{"compound": "Sn3O4", "space_group": "P42/mbc", "method": "optB86b-vdW", "conduction-band effective mass [m0]": 0.31}